[PBEsol ΔSCF on r2SCAN+rVV10 geometries] bixbyite (Ia-3) In2O3 with a hydroxylated (111) face carrying bridging OH at an areal density of 3.4 nm⁻², surface In atom (bonded to 5 O, and to S of the adsorbate; 1.4 Å below the adsorbate-free surface's top heavy atom; one of 2 alike) beside the adsorbed product of the step OH* + H2S → SH* + H2O, θ = 0.56 nm⁻² (remark: its lab check passed, but had no case like this; its calibration, in a metal, may not carry over; the product may have lower forms): In 3d5/2 BE (vs. E_vac of the adsorbate-free surface, one-point calibration to experiment) = 448.39 eV